## clean (100) surface of TiN, reaction MoO2Cl2 → MoO2Cl* + Cl* at a full inhibitor layer of HCOOH (bound by HCOOH → CHO2* + ½ H2; 5.6 per nm²), 1.78 nm² cell, gas at 10 Pa
transition-state theory on rev-vdW-DF2//r2SCAN+rVV10 results
remark: not checked against measurements; from a constrained structure, not a true saddle; the inhibitors move aside, over an unknown barrier; with estimated vibrations
decadic logarithm of the rate coefficient in s⁻¹ for reaction out of the adsorbed state at 400 °C: -4.1

## CH2C(CH2)OH* dissociation to CH2C(CH2)O* + H* at the (111) surface of copper
harmonic transition-state theory on r2SCAN+rVV10//rev-vdW-DF2 results
remark: the same calculation in rev-vdW-DF2 missed its lab check on barriers
log10 of the rate constant of the forward reaction in s⁻¹ at 200 °C: 5.2
log10 of the rate constant of the forward reaction in s⁻¹ at 300 °C: 6.5
log10 of the rate constant of the forward reaction in s⁻¹ at 400 °C: 7.4
common logarithm of the rate constant of the back reaction in s⁻¹ per site, at 300 °C and unit coverages: 4.3

## Zr in place of one Ni atom 0.3 Å below the Ni/Si-terminated NiSi(111) surface, axes b < a < c, Zr relaxes off the site
rev-vdW-DF2 results
remark: this method missed its lab check on pure metals; a host atom moved far off its site
E_f(Zr_Ni) vs. solid Zr and FM bulk Ni: -0.07 eV

## amorphous Al2O3 with 7.2 OH per nm², reaction O-H* + Mo(PhEt)2 → O-Mo(PhEt)(PhEt·H)* (Mo(PhEt)2 = bis(ethylbenzene)molybdenum) at a full inhibitor layer of butylphosphonic acid (bound by BuPO3H2 + OH* → PC4H10O3* + H2O; 5.4 per nm²), 1.11 nm² cell
optB88-vdW//r2SCAN+rVV10 results
remark: not checked against measurements; a surface atom is drawn up, over an unknown barrier; crowded by its periodic images; from a constrained structure, not a true saddle; one patch of a glass that a learned potential made; the reference layer relaxed to a lower form; the slab has a lower form
activation barrier from the adsorbed state: 16.84 eV

## gas-phase reaction TaCl4(OAc) → TaCl4 + OAc
a collision-limit estimate on r2SCAN-D4//PBE0-D3(BJ) results
remark: not checked against measurements
log10(k∞,max/s⁻¹) at 200 °C: -23.2
log10(k∞,max/s⁻¹) at 300 °C: -15.7
log10(k∞,max/s⁻¹) at 400 °C: -10.4

## first transition state in the aqueous oxidation of the Si-H bond of SiH2F-H by HO2⁻, 3 further explicit waters, etchant at 1 mol/L, multistep oxidation; at this point: Si-O forms
ωB97M-V/SMD//B3LYP-D4 results
Wiberg index of the scissile Si–H bond to the leaving group: 0.92
central Si atomic charge (IAO): 1.08 e
IAO atomic charge on the departing H atom: -0.18 e
Wiberg index of the developing Si···O bond: 0.09

## the reaction Ni(acac)* + H* → Ni* + Hacac* on Si-terminated NiSi2(111), Hacac: acetylacetone (enol), acac: acetylacetonate
rev-vdW-DF2 results
remark: this method missed its lab check; the barrier may be far too high, as the path may not begin at the reactant's lowest pose; only an estimate, as no saddle converged
activation energy relative to the separately adsorbed reactants: 1.62 eV

## rock salt AlN with Mg on 33.3% of the cation sites and Ta on 16.7% of the cation sites, stress-free, one quasi-random Al24Mg16Ta8N48 cell
r2SCAN+rVV10 results
remark: not checked against measurements
lattice constant a: 4.212 Å

## homogeneous gas reaction in which AlH(CH3)2 and SiH2Cl2 swap ligands to yield AlH(CH3)Cl and SiH2ClCH3
ωB97M-V//ωB97X-D3(BJ) results
remark: not checked against measurements
H(products) − H(reactants) at 298 K: -81.9 kJ/mol
ΔG of reaction at 100 °C and 1 bar: -82.6 kJ/mol
ΔG of reaction at 200 °C and 1 bar: -83.2 kJ/mol
ΔG of reaction at 300 °C and 1 bar: -83.7 kJ/mol
ΔG of reaction at 400 °C and 1 bar: -84.3 kJ/mol

## CH3N* on mixed Ru/Si-terminated RuSi(110) (CsCl structure)
rev-vdW-DF2 results
minimum bond length from adsorbed-species nitrogen to surface silicon: 1.76 Å
minimum bond length from adsorbed-species nitrogen to surface ruthenium: 2.11 Å
r(C–H) within the adsorbate: 1.10 Å
r(C–N) within the adsorbate: 1.46 Å

## the reaction Mo(C6H6)* → Mo* + C6H6* on Si-terminated tetragonal MoSi2(112)
r2SCAN+rVV10//rev-vdW-DF2 results
remark: this method puts whole depositions too far uphill
energy of reaction with all species adsorbed separately: 1.85 eV

## reaction Cu(cod)* → Cu* + cod* on Al-terminated θ-CuAl2(001), cod: 1,5-cyclooctadiene
rev-vdW-DF2 results
remark: this method puts whole depositions too far uphill; the surface itself rearranges
energy of reaction with all species adsorbed separately: 0.14 eV